CeNi2P2 (space group I4/mmm, No. 139) was studied in r²SCAN, where its a equals 3.933 Å and its unit-cell edge length c equals 9.350 Å.
Within r²SCAN, Fe substituting for Ti (6-fold site) in Ti4AlN3 (space group P63/mmc) (12.5% Fe) is found to have an a of 2.987 Å, a unit-cell edge length c of 23.38 Å, a doped-site bond distance d_avg, averaged over the 6 nearest neighbours of 2.163 Å and a relative change in volume per atom of 0.311 %.